First-principles data

PBEsol run on Br2K [C2/m] finished: a-axis length = 8.746 Å, b-axis lattice constant = 4.886 Å, unit-cell edge length c = 11.97 Å, mass per unit volume = 2.733 g/cm^3, avg. NN distance rNN = 2.898 Å, β angle of the conventional unit cell = 109.1 deg
r²SCAN run on wurtzite BP [P63mc], Br substituting for P, 6.25% Br (remark: doubtful: the cell's symmetry or starting geometry may have kept it from a lower structure) finished: a-axis length = 3.239 Å, unit-cell edge length c = 5.306 Å, average bond length at the dopant site (4 nearest neighbors) = 2.305 Å, ΔV/V (per-atom volumes) = 2.972 %
PBEsol run on CoGeMn [P-62m] finished: a-axis length = 6.088 Å, unit-cell edge length c = 3.494 Å, mass per unit volume = 8.282 g/cm^3, avg. NN distance rNN = 2.388 Å, minimum nearest-neighbour distance = 2.314 Å
r²SCAN run on LaSn6Ta6 [P6/mmm] finished: a-axis length = 5.790 Å, unit-cell edge length c = 9.617 Å
r²SCAN run on Ag2MgZn [Fm-3m], point defect Ga_{Mg}, 1 in 8 finished: a-axis length = 6.410 Å, average bond length at the dopant site (8 nearest neighbors) = 2.723 Å, ΔV/V (per-atom volumes) = -0.544 %
r²SCAN run on Al2Ga2N3P [R3m], point defect Sc_{Al} (3-fold site), 1 in 8 finished: a-axis length = 3.301 Å, unit-cell edge length c = 33.26 Å, average bond length at the dopant site (3 nearest neighbors) = 2.108 Å, ΔV/V (per-atom volumes) = 1.889 %
r²SCAN run on OZn [P3m1] finished: a-axis length = 3.229 Å, unit-cell edge length c = 15.69 Å
r²SCAN run on CuRu2Sc3 [P4/mmm], point defect Ni_{Ru}, 12.5% Ni finished: a-axis length = 3.222 Å, unit-cell edge length c = 9.523 Å, average bond length at the dopant site (14 nearest neighbors) = 2.957 Å, ΔV/V (per-atom volumes) = -0.407 %
r²SCAN run on HfZr3NbN5 [Imm2] finished: a-axis length = 3.200 Å, b-axis lattice constant = 4.535 Å, unit-cell edge length c = 16.09 Å, mass per unit volume = 8.746 g/cm^3, avg. NN distance rNN = 2.251 Å, minimum nearest-neighbour distance = 2.207 Å
r²SCAN run on defect chalcopyrite Al2HgTe4, point defect In_{Al} (site 2 of 2), 1 in 10 finished: a-axis length = 6.226 Å, unit-cell edge length c = 12.00 Å, average bond length at the dopant site (4 nearest neighbors) = 2.811 Å, ΔV/V (per-atom volumes) = 0.758 %
PBEsol run on Ba2CoCu2O2Se2 [I4/mmm] finished: a-axis length = 3.931 Å, unit-cell edge length c = 20.40 Å, mass per unit volume = 6.856 g/cm^3, avg. NN distance rNN = 2.350 Å, mean separation ⟨d⟩ between selenium and its 4 closest neighbors = 2.458 Å
PBEsol run on PtTi5Zn2 [C2/m], point defect Ga_{Zn}, 1 in 8 finished: a-axis length = 5.573 Å, b-axis lattice constant = 5.264 Å, unit-cell edge length c = 8.780 Å, average bond length at the dopant site (12 nearest neighbors) = 2.761 Å, ΔV/V (per-atom volumes) = 0.302 %
r²SCAN run on HgMg2Se5Zn2 [I-4m2], point defect As_{Se} (next to 4 Mg), 1 in 25 finished: a-axis length = 4.134 Å, unit-cell edge length c = 29.78 Å, average bond length at the dopant site (4 nearest neighbors) = 2.563 Å, ΔV/V (per-atom volumes) = 0.162 %
r²SCAN run on Ca2Pt9Y [C2/m] finished: a-axis length = 9.259 Å, b-axis lattice constant = 5.346 Å, unit-cell edge length c = 9.393 Å
r²SCAN run on GaNiSc [Imma] finished: a-axis length = 5.083 Å, b-axis lattice constant = 5.133 Å, unit-cell edge length c = 6.910 Å, mass per unit volume = 6.388 g/cm^3, avg. NN distance rNN = 2.612 Å, mean separation ⟨d⟩ between gallium and its 6 closest neighbors = 2.521 Å
r²SCAN run on YMo6Se8 [R-3], Br substituting for Se (next to 3 Mo and 1 Y), 1 in 16 finished: a-axis length = 9.513 Å, unit-cell edge length c = 11.87 Å, average bond length at the dopant site (4 nearest neighbors) = 2.671 Å, ΔV/V (per-atom volumes) = 0.360 %
r²SCAN run on hexagonal GaInO3 [P6_3/mmc], point defect P_{Ga}, 16.7% P finished: a-axis length = 3.363 Å, unit-cell edge length c = 11.99 Å, average bond length at the dopant site (5 nearest neighbors) = 1.678 Å, ΔV/V (per-atom volumes) = 1.384 %
r²SCAN run on BiPd6Zr [P4/mmm] finished: a-axis length = 4.044 Å, unit-cell edge length c = 8.135 Å
r²SCAN run on GaMg2Ti [P4/mmm] finished: a-axis length = 4.058 Å, unit-cell edge length c = 4.320 Å
r²SCAN run on Al3Yb [Pm-3m] finished: a-axis length = 4.197 Å, mass per unit volume = 5.704 g/cm^3, avg. NN distance rNN = 2.968 Å, minimum nearest-neighbour distance = 2.968 Å [measured: a = 4.202 Å (Cu3Au type), density 5.683 g/cm³ (X-ray density)]
r²SCAN run on Ag8Cu [P-1] finished: a-axis length = 4.965 Å, b-axis lattice constant = 4.981 Å, unit-cell edge length c = 6.380 Å, mass per unit volume = 10.25 g/cm^3, avg. NN distance rNN = 2.811 Å, minimum nearest-neighbour distance = 2.791 Å
PBEsol run on RbICl [P-1], K on the Rb site, 1-in-10 replacement finished: a-axis length = 4.561 Å, b-axis lattice constant = 4.586 Å, unit-cell edge length c = 11.57 Å, average bond length at the dopant site (5 nearest neighbors) = 3.158 Å, ΔV/V (per-atom volumes) = -0.828 %
r²SCAN+rVV10 run on MoS2Te2Zr [P3m1] finished: a-axis length = 3.546 Å, unit-cell edge length c = 13.21 Å
r²SCAN run on Ge3Si7Sn4 [P1] finished: a-axis length = 4.087 Å, b-axis lattice constant = 5.749 Å, unit-cell edge length c = 14.93 Å
r²SCAN run on Au5Sn [R32], point defect Ta_{Au} (next to 10 Au and 2 Sn), 1 in 20 finished: a-axis length = 5.154 Å, unit-cell edge length c = 14.41 Å, average bond length at the dopant site (12 nearest neighbors) = 2.923 Å, ΔV/V (per-atom volumes) = 0.109 %
r²SCAN run on Au8CuIn2 [Immm] finished: a-axis length = 3.916 Å, b-axis lattice constant = 8.492 Å, unit-cell edge length c = 12.19 Å
r²SCAN run on Hf5Si4 [P6_3/mcm], point defect As_{Si} (8-fold site), 6.25% As finished: a-axis length = 8.117 Å, unit-cell edge length c = 5.571 Å, average bond length at the dopant site (8 nearest neighbors) = 2.685 Å, ΔV/V (per-atom volumes) = 0.396 %
HSE06 run on AsCdPSi [I2_12_12_1], point defect Bi_{As}, 10% Bi finished: a-axis length = 5.779 Å, b-axis lattice constant = 5.883 Å, unit-cell edge length c = 10.79 Å, average bond length at the dopant site (4 nearest neighbors) = 2.703 Å, ΔV/V (per-atom volumes) = 1.626 %
PBEsol run on Pb6SSe2Te3 [P1], Bi substituting for Te (site 2 of 3), 1 in 6 finished: a-axis length = 4.384 Å, b-axis lattice constant = 7.618 Å, unit-cell edge length c = 11.71 Å, average bond length at the dopant site (6 nearest neighbors) = 3.158 Å, ΔV/V (per-atom volumes) = -0.740 %
r²SCAN run on IrSc2 [Fd-3m], point defect Ru_{Ir}, 1 in 8 finished: a-axis length = 12.27 Å, average bond length at the dopant site (12 nearest neighbors) = 2.939 Å, ΔV/V (per-atom volumes) = -0.143 %
r²SCAN run on BCrF6In [P1], point defect O_{F} (site 4 of 6), 8.33% O finished: a-axis length = 4.766 Å, b-axis lattice constant = 5.363 Å, unit-cell edge length c = 5.354 Å, d_avg (doped site to nearest atom) = 1.383 Å, ΔV/V (per-atom volumes) = -11.46 %
r²SCAN run on B2Ba2O6Sr [C2/m] finished: a-axis length = 9.825 Å, b-axis lattice constant = 5.494 Å, unit-cell edge length c = 6.893 Å